Compound; Case; Functional; Remark; Change in adsorption energy from the clean surface (positive if weaker) [eV]
Al(CH3)2Cl adsorbed on Al-terminated γ-TiAl(110) precovered with 3.7 CH3CH(CH3)O per nm²; 1.37 nm² cell; rev-vdW-DF2; "this method missed its lab check on clean surfaces; an adsorbed state may be short-lived; the search may have missed a lower arrangement of the layer; it binds differently on the clean surface"; 0.83
Si2H6(ads) on (Co,Si)-terminated CoSi(100) with Cl preadsorbed at 8.5 nm⁻²; 1.17 nm² cell; optB88-vdW//rev-vdW-DF2; "the same calculation in rev-vdW-DF2 missed its lab check on clean surfaces; the surface itself rearranges; it may split as it lands; an adsorbed state may be short-lived; it binds differently on the clean surface"; 1.65
RuO(CH2CHCHCH2) adsorbed on Ru(10-15) precovered with 8.9 O per nm²; 1.35 nm² cell; rev-vdW-DF2; "this method missed its lab check on clean surfaces; the layer rearranges into a higher form than its reference, and a lower one may exist; a bond is so stretched that an adsorbate may be little more than its pieces; the search may have missed a lower arrangement of the layer"; 2.28
hydrogen adatom on CN-precovered iridium (111) (6.2 × 10¹⁴ CN per cm²); 1.61 nm² cell; optB88-vdW//rev-vdW-DF2; "the same calculation in rev-vdW-DF2 missed its lab check on clean surfaces; the search may have missed a lower arrangement of the layer; the clean surface's cell may differ in width"; 0.19
N2 on Rh(111) with 1.9 preadsorbed MeCp ligands per nm²; 1.57 nm² cell; rev-vdW-DF2; "this method missed its lab check on clean surfaces; the clean surface's cell may differ in width"; -0.01
Cu(hfac)(cod) adsorbed on Al-terminated θ-CuAl2(001) precovered with 3.8 C2H5 per nm²; 1.83 nm² cell, cod: 1,5-cyclooctadiene, hfac: hexafluoroacetylacetonate; r2SCAN+rVV10//rev-vdW-DF2; "the same calculation in rev-vdW-DF2 missed its lab check on clean surfaces; the layer rearranges into a higher form than its reference, and a lower one may exist; an adsorbed state may be short-lived; it may split as it lands; a bond is so stretched that an adsorbate may be little more than its pieces; the clean surface was searched harder than the layer; it binds differently on the clean surface"; 0.26
SiH2Cl2 adsorbed on Si-terminated MnP-type RhSi(011) (axes b < a < c) precovered with 8.8 Cl per nm²; 1.58 nm² cell; optB88-vdW//rev-vdW-DF2; "the same calculation in rev-vdW-DF2 missed its lab check on clean surfaces; an adsorbed state may be short-lived"; 0.11
Mo(C6H6)2 adsorbed on (112)-oriented, Si-terminated tetragonal MoSi2 after prior adsorption of 19.4 Mo atoms/nm²; 1.65 nm² cell; rev-vdW-DF2; "this method missed its lab check on clean surfaces; the surface itself rearranges; an adsorbed state may be short-lived; it binds differently on the clean surface"; -5.51
atomic H on Al–Ni-terminated NiAl(110) in the presence of 4.9 adsorbed Al(CH3) per nm²; 1.64 nm² cell; r2SCAN+rVV10//rev-vdW-DF2; "the same calculation in rev-vdW-DF2 missed its lab check on clean surfaces; the clean surface's cell may differ in width"; 0.13
SiH3SiHSiH3 adsorbed on Ni-terminated δ-Ni2Si(100) (axes b < a < c) precovered with 2.9 PF3 per nm²; 1.05 nm² cell; rev-vdW-DF2; "this method missed its lab check on clean surfaces; the layer rearranges into a higher form than its reference, and a lower one may exist; an adsorbate has partly split; a bond is so stretched that an adsorbate may be little more than its pieces; an adsorbed state may be short-lived"; 0.89
SiH4 adsorbed on Ni/Si-terminated NiSi(111) precovered with 1.9 Me-amd per nm²; 1.54 nm² cell, Me-amd: N,N'-dimethylacetamidinate; RPBE//rev-vdW-DF2; "the same calculation in rev-vdW-DF2 missed its lab check on clean surfaces; an adsorbed state may be short-lived; the search may have missed a lower arrangement of the layer; the clean surface's cell may differ in width"; -0.13
CH3/acac-covered RuAl(100) (Al-terminated, 2.5 acac/nm²); 1.61 nm² cell, acac: acetylacetonate; rev-vdW-DF2; "this method missed its lab check on clean surfaces; the clean surface's cell may differ in width"; 0.04